optB88-vdW gives the tungsten aluminum molybdenum nitride W3AlMo2N6 in Cm (remark: doubtful: it includes the strain energy of another functional's geometry) a WMoN2–WAlN2 mixing energy (Cm endmembers as reference) of -4.028 meV/atom.